LDA predicts that ZrTa4C4 in I4/m (remark: doubtful: it includes the strain energy of another functional's geometry) has a formation energy of -0.76 eV atom⁻¹.
r²SCAN gives ZnCu3Te4 in P-43m a V/N of 24.0 Å3/atom.
MS-PBEl gives hafnium dioxide in Pbcn (-0.75% strain applied along the [001] axis) (remark: doubtful) an orientationally averaged effective hole mass (harmonic average) of 3.055 mₑ.
PET-OMat-S (machine-learned potential) gives Ga3Co2V3 in P-62m a formation energy of -0.22 eV atom⁻¹.
BEEF-vdW gives CuFe3O in Pm-3m a formation energy of -0.14 eV atom⁻¹.
r²SCAN gives In2ZnTi in P4/mmm a V/N of 18.5 Å3/atom.
r²SCAN+rVV10 gives H5NCl2 in Imm2 (remark: doubtful) an orientationally averaged effective hole mass (harmonic average) of 3.949 mₑ.
LDA gives vanadium monoselenide in P63/mmc ((0001) plane strained biaxially by +2%) (remark: not the ground state) a net magnetization of 1.23 μ_B/atom.
rSCAN gives Al2Cu2PtIr in Fmm2 a density of states within about 0.2 eV of the Fermi energy of 0.470 states/eV per atom.
HSE12 predicts that Bi7SbSe12 in Pm (using the Bi7SbS12 cell parameters) has a theoretical band gap of 1.40 eV.
GGA-PBEsol predicts that SnPbMgS3 in P3m1 has a minimum optical phonon frequency ω_min at the Γ point (imaginary modes negative) of 56.38 1/cm.
rev-vdW-DF2 gives ordered CdS0.5Se0.5 in R-3m (strained +3% in shear between [1-100] and [11-20]) a theoretical band gap of 0.00 eV.
GGA-PBEsol predicts that Rb2PbS2 in Ibam has a theoretical band gap of 1.51 eV.
PBEsol+DMFT predicts that Pd4RuFe3Sc8 in I4/mmm (12 GPa) has a max. long-lived d moment (PM state) of 0.076 Bohr magnetons, a highest instantaneous on-site magnetic moment of the d electrons of 1.629 Bohr magnetons and a quasiparticle mass enhancement factor m*/m_b of 1.115.
PBEsol+DMFT predicts that Ni2FeV in P4/mmm ((001) plane strained biaxially by -0.5%) has a max. long-lived d moment (PM state) of 0.608 Bohr magnetons, a highest instantaneous on-site magnetic moment of the d electrons of 1.882 Bohr magnetons and a quasiparticle mass enhancement factor m*/m_b of 1.666.
HSE predicts that Y4N2STe2 in C2/m has a formation energy of -1.92 eV atom⁻¹.
MACE-MPA-0 (machine-learned potential) gives Mo4AlTi3Nb8 in Pm-3m (remark: without LO-TO splitting) a highest phonon wavenumber at q = 0 (without LO–TO splitting) of 299 1/cm.
rVV10 gives Sn2ZnRh4Fe in P4/mmm (remark: not the ground state) a minimum optical phonon frequency ω_min at the Γ point (imaginary modes negative) of 98.27 1/cm.
GGA-PBEsol predicts that PtNi3V6 in Amm2 (8 GPa) has a V/N of 11.9 Å3/atom.
LDA predicts that HgAg2Br2I2 in P1 has a V/N of 31.2 Å3/atom.
optB88-vdW predicts that In5Pd in P4/mmm (-1.5% strain applied along the [110] axis) has a density of states within about 0.2 eV of the Fermi energy of 0.386 states/eV per atom.
TM gives Zr3CdN in Cmcm a density of states within about 0.2 eV of the Fermi energy of 0.598 states/eV per atom.
PET-OMAD-S (machine-learned potential) gives ordered Mg0.5Cd0.5Zn2Rh4Si in I4/mmm (strained +1.5% in shear between [001] and [100]) a strain energy of 0.980 meV/atom and a shear stress of 1.583 GPa.
r²SCAN+D3(BJ) gives ordered BBr1.5I1.5 in Pm (8 GPa) a V/N of 24.7 Å3/atom.